Computed values

orthorhombic AgCu2Al (#40) by DFT-LDA → DOS within ~0.2 eV of EF 0.307 states/eV per atom